First-principles data

Crystal; Space group; Case; Functional; Result
Ba3Co4Ge4; #217; neutral Ba monovacancy, 33-atom supercell; SOGGA; average DOS within approximately ±0.4 eV of the Fermi level 0.885 states/eV per atom
Mn2CoAl2B2; Cmmm; -; DFT-PBEsol; "average DOS within approximately ±0.4 eV of the Fermi level 0.555 states/eV per atom; spin polarization near the Fermi level 15.76 %; maximum local spin moment 0.347 μB"
Mg5Pt20Zn13Sn2; #1; far configuration; HSE12; average DOS within approximately ±0.4 eV of the Fermi level 0.173 states/eV per atom
Ti6CuGa2; #189; -; DFT-HSE06; average DOS within approximately ±0.4 eV of the Fermi level 0.722 states/eV per atom
CaAgCu4; #216; neutral Cu monovacancy, 24-atom supercell; DFT-PBEsol; average DOS within approximately ±0.4 eV of the Fermi level 0.382 states/eV per atom
La8Ag2Al; #12; -; DFT-PBEsol; average DOS within approximately ±0.4 eV of the Fermi level 1.127 states/eV per atom
Zr3Pt2AuAl3; #157; neutral Au on the Al site, 54-atom supercell; DFT-HSE06; average DOS within approximately ±0.4 eV of the Fermi level 0.435 states/eV per atom
Hf3Te2; #139; -; vdW-DF3-opt2; average DOS within approximately ±0.4 eV of the Fermi level 0.661 states/eV per atom
Zr2TaWC4; P2/m; neutral Ta-on-W antisite, 32-atom cell; DFT-r2SCAN; average DOS within approximately ±0.4 eV of the Fermi level 0.279 states/eV per atom
W2CoPt; #139; neutral Co monovacancy, 36-atom supercell; DFT-PBEsol; average DOS within approximately ±0.4 eV of the Fermi level 0.723 states/eV per atom
ScZrS3; #188; -; DFT-PBEsol; "average DOS within approximately ±0.4 eV of the Fermi level 0.280 states/eV per atom; Hill-averaged shear modulus GH 38.35 GPa; VRH-averaged elastic modulus E 90.03 GPa; elastic tensor component C11 75.28 GPa; elastic tensor component C12 25.60 GPa; elastic tensor component C13 16.44 GPa"
Y3Cu2Al; #123; -; DFT-HSE06; average DOS within approximately ±0.4 eV of the Fermi level 0.520 states/eV per atom